Computed values

Task: estimate the PBEsol+D3 result for a 2D form of Po2Bi2S (bilayer, parallel stacking, Po over Bi).
Answer: ionisation energy 4.81 eV

Task: estimate the PBEsol+D3 result for a sheet of CdBr2 (two layers, turned 180°, Br over Cd).
Answer: ionisation energy 7.32 eV

Task: estimate the MS1 result for a sheet of SiS2 (two layers, parallel, S over S).
Answer: ionisation energy 6.70 eV

Q: What does r2SCAN+D3(BJ) give for a sheet of SiP (two layers, turned 180°, P over a hollow)?
A: The ionisation energy is 5.63 eV.

Task: estimate the r2SCAN+rVV10 result for a 2D form of boron monoselenide (BSe) (bilayer, one layer rotated by 180°, Se directly above Se).
Answer: ionisation energy 5.76 eV

Task: estimate the r2SCAN+D3(BJ) result for a 2D form of In2Ca2S5 (bilayer, one layer rotated by 180°, S directly above S).
Answer: ionisation energy 5.88 eV

Task: estimate the rVV10 result for a 2D form of SrH2S2.
Answer: ionisation energy 5.38 eV

Q: What does HSE give for a 2D form of ZnSnS2 (remark: doubtful)?
A: The ionisation energy is 4.53 eV.